Simulation summary

Formula	Symmetry	Method	DOS within ~0.4 eV of E_F [states/eV per atom]
Co2Cu2In2BiSb	No. 1	HSE06	0.372